r2SCAN+SOC predicts that ScPtIn₂ (001) (#63) (7.6 Å thin film) (remark: doubtful: it includes the strain energy of another functional's geometry) has a γ_surf of 1.29 J m-2. r2SCAN gives V₅MoMn₄ (101) (#123) (11.3 Å thin film) a γ_surf of 3.55 J m-2. MACE-MPA-0 (machine-learned potential) gives the (10-10) surface of Ni7Cu2 (P-62m) (11.7 Å film) a γ_surf of 1.97 J m-2. MACE-MPA-0 (machine-learned potential) gives CaBiS₂Br (010) (#12) (8.0 Å thin film) a γ_surf of 0.40 J m-2.